Simulation summary

| Crystal | Symmetry | Case | Theory | Heat of formation [eV per atom] |
|---|---|---|---|---|
| ordered CdS0.5Se0.5 | Cm, monoclinic | Cm-type order, 56% pairs of dissimilar atoms | PBE | -0.6 |